According to PBEsol, a NaCl-type CsF(110) slab (12.6 Å thin film) has an ionization potential of 5.22 eV.

According to LDA, Li2ClF (space group P4/mmm) has a mean electronic relative permittivity of 2.613, a long-wavelength refractive index (mean over directions) of 1.617 and a birefringence (extraordinary less ordinary index) of -0.040.